Simulation summary

1. F₄Fr₅H (space group I4/m): LAK (remark: doubtful: it includes the strain energy of another functional's geometry) formation energy per atom -2.31 eV/atom
2. Co-Ag compound Co₂Ag₃ (space group R3̄m): DFT (LDA) (remark: doubtful: it includes the strain energy of another functional's geometry) formation energy per atom 0.47 eV/atom
3. Sr-Ca-Pt-Ga compound SrCaPt₂Ga₄ (space group Amm2): TPSS (remark: doubtful: it includes the strain energy of another functional's geometry) formation energy per atom -0.73 eV/atom
4. GeKSb (space group P3m1): WC formation energy per atom -0.30 eV/atom
5. GeSn5C2 (space group Pmm2): DFT-r2SCAN formation energy per atom 0.61 eV/atom
6. Al₂Ga₃P₄Sb (space group R3m): DFT (LDA) (remark: doubtful: it includes the strain energy of another functional's geometry) formation energy per atom -0.40 eV/atom
7. CaZnCu (space group P4/nmm): MACE-MPA-0 (machine-learned potential) formation energy per atom -0.19 eV/atom
8. Zn3Si (space group Pmmm): RPA@r2SCAN (remark: doubtful: it includes the strain energy of another functional's geometry) formation energy per atom 0.22 eV/atom
9. LaH2I (space group R-3m): DFT-r2SCAN (remark: doubtful: it includes the strain energy of another functional's geometry) formation energy per atom -1.17 eV/atom
10. cesium thallium chloride (Cs₂TlCl₅) (space group I4mm): PET-OMAD-S (machine-learned potential) formation energy per atom -1.43 eV/atom
11. Sr-Pt-In compound SrPt₄In (space group F4̄3m): DFT-r2SCAN formation energy per atom -0.69 eV/atom
12. Sr-Pd-Cu-Zn compound SrPdCuZn (space group R3m): BLYP formation energy per atom -0.53 eV/atom
13. Ge₃Sn (space group P3m1): DFT-r2SCAN formation energy per atom 0.07 eV/atom
14. calcium zinc chloride (CaZnCl₄) (space group I4₁/a): SOGGA formation energy per atom -1.75 eV/atom
15. Li2CS3 (space group P21/m): vdW-DF2 formation energy per atom -0.72 eV/atom
16. Be2HgZnTe4 (space group Pmm2): N12 formation energy per atom -0.21 eV/atom
17. C₅Si₄Sn (space group I4̄): PET-OMAD-S+D3(BJ) (machine-learned potential) formation energy per atom -0.07 eV/atom
18. SnGe2S6 (space group C2/c): OFR2 (remark: doubtful: it includes the strain energy of another functional's geometry) formation energy per atom -0.36 eV/atom
19. Sr2Ca2P2S (space group I4/mmm): DFT (LDA) formation energy per atom -1.29 eV/atom
20. BaPt4O8 (space group R-3m): DFT-PBEsol formation energy per atom -0.79 eV/atom
21. bismuth orthoarsenate (space group I4₁/a): DFT (LDA) formation energy per atom -1.58 eV/atom [experiment: BiAsO4 (phase not stated): formation enthalpy -795.21 kJ/mol (298.15 K)]
22. LaNO₂Zr (space group I2₁2₁2₁): vdW-DF-cx formation energy per atom -3.07 eV/atom
23. GeIrPdSi (space group Cmmm): DFT-r2SCAN formation energy per atom -0.21 eV/atom
24. Mg2Hf4CN (space group P-3m1): DFT-r2SCAN formation energy per atom -0.75 eV/atom